{"compound": "Si(111), with one H on each top Si atom", "system": "etch step (*Si)GeH3 → *SiH + GeH2(g) (GeH2 leaving), 1.15 nm² cell", "method": "ωB97M-V//r²SCAN+rVV10", "remark": "r2SCAN+rVV10 missed its lab check on barriers; a lower path may exist; the products lie above the transition state; the saddle covers only part of the step", "activation barrier [eV]": 1.57, "overall barrier (largest rise from any state to a later one, desorption included) [eV]": 2.04}
{"compound": "alpha-cristobalite SiO2 (101) surface, single silanol coverage 4.9 /nm²", "system": "reaction O-SiHCl2* + NH3 → O-SiHCl(NH2)* + HCl (co-reactant's ligand exchange; following O-H* + SiHCl3 → O-SiHCl2* + HCl; the grafted Si is bonded to one O of the surface), slab model with a 1.63 nm² lateral cell", "method": "r²SCAN+rVV10", "remark": "this method missed its lab check on barriers", "activation barrier (from the adsorbed state) [eV]": 0.49, "transition-state energy (relative to the separated reactants) [eV]": -0.26, "reverse barrier (from the adsorbed state) [eV]": 0.35, "overall barrier (largest rise from any state to a later one, desorption included) [eV]": 0.93}